Calculations on Al on B's site next to C on N's site in h-BN [P63/mmc] (at the measured lattice, charge +1) with DFT (r2SCAN) yield a N Bader charge averaged over 2 atoms located 1.9 Å from the center of the defect of -2.17 e, a B Bader charge averaged over 2 atoms located 2.2 Å from the center of the defect of 2.14 e, a B Bader charge averaged over 2 atoms located 2.7 Å from the center of the defect of 2.23 e, a Bader charge of one N atom 2.8 Å from the defect center (lower value of the 2 types at that distance) of -2.32 e, a q_Bader(N) at 2.8 Å from the defect centre (mean of 2 atoms, higher-valued of 2 distinct sets there) of -2.21 e and a B Bader charge averaged over 2 atoms located 3.0 Å from the center of the defect of 2.21 e.